DFT results

## one Au adatom on the Al(111) surface biaxially compressed by 1.5%
r2SCAN+rVV10 results
remark: this method missed its lab check on metal adatoms
E_ads (vs. isolated atom, negative = bound): -3.634 eV